Simulation summary

Task: estimate the r²SCAN result for La2OSe2 (P21/c).
Answer: ρ 5.66 g/cc and cohesive energy per atom 5.98 eV/atom